Computed values

We ran r2SCAN + SOC on InS2BrO8 in C2/m and found that its Eg (r2SCAN+SOC) is 2.79 eV.
When NaMg2NpO6 in R3 is calculated with r2SCAN + SOC, the Eg (r2SCAN+SOC) is 1.12 eV.